{"formula": "AuGaSe2", "sg": "P42/m", "case": "(101) surface, 13.2 Å film", "xc": "r2SCAN meta-GGA", "γ_surf [J/m^2]": 0.27}
{"formula": "Po1 Ra1 (110)", "sg": "Fm-3m, #225", "case": "12.9-Å-thick slab", "xc": "PET-MAD-S 1.6 (machine-learned potential)", "γ_surf [J/m^2]": 0.55}